First-principles data

[DFT-r2SCAN] (0001)-oriented GdPdSb surface (space group P6_3mc), outermost layer a half-occupied layer of Gd, subsurface Pd: E_vac − EF = 2.60 eV